## Pt<sub>4</sub>S<sub>5</sub>Te<sub>3</sub> in Pm, No. 6, neutral vacancy on the Pt sublattice (site 1 of 4), 24-atom cell
rev-vdW-DF2 results
DOS near E<sub>F</sub> (about ±0.4 eV): 0.368 states/eV per atom

## Mg<sub>2</sub>PtGaO<sub>6</sub> in R3, No. 146, Cd on the Ga site, 1 in 4
r²SCAN+D3(BJ) results
DOS near E<sub>F</sub> (about ±0.4 eV): 0.457 states/eV per atom

## W2B in I4/mcm
HSE06 results
DOS near E<sub>F</sub> (about ±0.4 eV): 0.411 states/eV per atom

## SrPtAuIn in R3m, No. 160, neutral Pt on the In site, 32-atom cell
PBEsol results
DOS near E<sub>F</sub> (about ±0.4 eV): 0.393 states/eV per atom

## MgY<sub>2</sub>Ag<sub>5</sub> in I4/mmm, No. 139
r2SCAN results
DOS near E<sub>F</sub> (about ±0.4 eV): 0.501 states/eV per atom

## BaSrAu<sub>2</sub>AsP in C222<sub>1</sub>, No. 20
r2SCAN results
DOS near E<sub>F</sub> (about ±0.4 eV): 0.192 states/eV per atom
formation energy referenced to the I-4m2 phases of BaSrAu<sub>2</sub>P<sub>2</sub> and BaSrAu<sub>2</sub>As<sub>2</sub>: 2.109 meV per atom

## TaRhP in P31m, No. 157, neutral Rh on the P site (9-fold site), 27-atom cell
r²SCAN+SOC results
remark: doubtful: the average over energy may be far from the value at the Fermi level itself, and can even change the other way
DOS near E<sub>F</sub> (about ±0.4 eV): 0.448 states/eV per atom

## La<sub>4</sub>AgAl in P4/mmm, No. 123, neutral vacancy on the La sublattice (next to 1 Ag, 4 Al and 9 La), 24-atom cell
HSE06 results
DOS near E<sub>F</sub> (about ±0.4 eV): 0.794 states/eV per atom

## TiZr<sub>3</sub>Pd<sub>2</sub> in P4mm, No. 99
PBEsol results
DOS near E<sub>F</sub> (about ±0.4 eV): 0.772 states/eV per atom
VRH shear modulus G: 51.58 GPa
Young's modulus (Voigt–Reuss–Hill average): 137.8 GPa
C<sub>11</sub>: 213.0 GPa
C<sub>12</sub>: 94.21 GPa
C<sub>13</sub>: 120.0 GPa

## NiAl2O4 in I41/amd, Ag substituting for Ni, 1 in 4
r2SCAN results
DOS near E<sub>F</sub> (about ±0.4 eV): 0.326 states/eV per atom
DOS spin polarization near E<sub>F</sub>: -84.71 %
total magnetization of the cell: 7.001 μB
highest spin moment of any atom: 1.813 μB

## pyrite-type RhO<sub>2</sub>
LDA results
DOS near E<sub>F</sub> (about ±0.4 eV): 0.650 states/eV per atom

## Ca<sub>2</sub>Pd<sub>6</sub>Ga in C2/m, No. 12, Zn on the Pd site (11-fold site), 1 in 24
r2SCAN results
DOS near E<sub>F</sub> (about ±0.4 eV): 0.328 states/eV per atom